First-principles data

| Crystal | Symmetry | System | Theory | Remark | Result |
|---|---|---|---|---|---|
| trigonal Mg3Zn3Se4Te2 | P3m1 | at the lattice parameters of Mg3Cd3Se4Te2 | r2SCANh | - | calculated Eg^dir 1.587 eV |
| MgCu2F12 | P-4m2 | at 2 GPa | r2SCAN+D3(BJ) | - | hole conductivity effective mass (directional harmonic mean) 1.744 m_e |
| monoclinic C3H9ClSi | P2_1/m | at 0.5 GPa | rVV10 | doubtful | hole conductivity effective mass (directional harmonic mean) 1.752 m_e |
| FeRu7 | Fm-3m | - | MACE-MPA-0 (machine-learned potential) | without LO-TO splitting | highest Γ-point phonon frequency 135 cm⁻¹ |
| trigonal In4Al2N3As3 | P3m1 | - | MACE-MPA-0 (machine-learned potential) | without LO-TO splitting | highest Γ-point phonon frequency 559 cm⁻¹ |
| rhombohedral Sc4CdCu2Zn | R-3m | biaxial ε∥ = -0.75%, (0001) plane | r2SCAN meta-GGA | - | lattice constant a 4.683 Å; c 23.25 Å; ρ 5.469 g/cc; avg. NN distance rNN 2.832 Å; minimum first-shell coordination distance d_min of Cd 2.910 Å; distance from Cd to its farthest first-shell neighbor 3.312 Å |
| orthorhombic Li2MgBr4 | Cmmm | [010] axis strained uniaxially by +0.8% | HSE06 hybrid DFT | - | distance from Br to its farthest first-shell neighbor 2.785 Å; mean transverse strain ε_trans -0.220 % |
| orthorhombic Hf2Al | Cmcm | - | MS-PBEl | - | average volume per atom 19.8 Å³/atom |
| trigonal Ru4IrCo | P3m1 | [11-20] axis strained uniaxially by -0.8% | r2SCAN meta-GGA | - | density of states N(E) averaged over approximately EF ± 0.2 eV 0.851 states/eV per atom; spin polarization around the Fermi energy 0.81 %; largest on-site spin moment 1.829 μ_B |
| tetragonal Rb2MgCl2Br2 | I4/mmm | - | HSE06+BSE | - | 589 nm refractive index with excitonic contributions included 1.856 |
| hexagonal TiWAlC | P-6m2 | [1-100] axis strained uniaxially by +1% | PET-MAD-S 1.6 (machine-learned potential) | - | elastic strain energy 1.090 meV atom⁻¹; uniaxial tensile stress (negative in compression) 2.657 GPa |
| rhombohedral TaIr3 | R-3m | - | r2SCAN+D3(BJ) | - | enthalpy of formation -0.74 eV per atom |
| La2CuP2O | C2/m | -1.5% biaxial strain in the (001) plane, other dimensions held | WC | - | calculated band gap 0.00 eV |
| rhombohedral ZnMn2TiO6 | R3 | biaxial ε∥ = +0.75%, (0001) plane | rMS-RPBEl | - | largest on-site spin moment 4.401 μ_B |
| monoclinic Cd3Hg2ZnTe6 | Cm | - | DFT (PBEsol) | - | average volume per atom 33.2 Å³/atom |
| rhombohedral Fr3Na2AgSbP | R3m | - | DFT (PBEsol) | - | average electron effective mass 0.13 m_e |
| NaNbS2 | P-6m2 | -3% biaxial strain in the (0001) plane | DFT (PBEsol) | - | hole conductivity effective mass (directional harmonic mean) 0.584 m_e; elastic strain energy 21.17 meV atom⁻¹; mean biaxial stress (tension positive) -6.699 GPa |
| anticotunnite lithium oxide | - | - | HSE06 hybrid DFT | - | calculated Eg^dir 7.483 eV; median ħω of optical transitions 11.38 eV |
| Fe3AlGe2 | P6/mmm | - | DFT (PBEsol) | - | average volume per atom 13.9 Å³/atom |
| tetragonal PdPt4Ni3 | I4/mmm | under biaxial strain of +1.5% in the (110) plane, other dimensions fixed | r2SCAN meta-GGA | - | density of states N(E) averaged over approximately EF ± 0.2 eV 0.887 states/eV per atom; spin polarization around the Fermi energy -57.59 %; largest on-site spin moment 1.052 μ_B; elastic strain energy 9.678 meV atom⁻¹; mean biaxial stress (tension positive) 7.144 GPa |
| tetragonal Ca4Zr3O10 | I4/mmm | at the lattice parameters of Sr4Zr3O10 | r2SCAN meta-GGA | - | strong-absorption onset (α = 10 μm⁻¹) 4.660 eV; R(589 nm) 12.27 %; refractive index at 589 nm 2.078; extinction coefficient k at 589 nm 0.000; refractive index at 193 nm 2.129; extinction coefficient k at 193 nm 1.484 |
| rhombohedral PtCoPb2O6 | R-3 | - | HSE06 hybrid DFT | - | net magnetization 0.32 μB per atom |
| orthorhombic La6GePb2 | Amm2 | - | r2SCAN meta-GGA | - | ρ 7.430 g/cc; avg. NN distance rNN 3.176 Å; lattice constant a 4.517 Å; b 14.84 Å; c 8.805 Å; average of the 9 shortest interatomic distances from the Pb site 3.437 Å |
| Y2ZrIr3 | P4/mmm | -1% biaxial strain in the (001) plane | r2SCAN meta-GGA | - | strain along the (001) plane normal 0.810 % |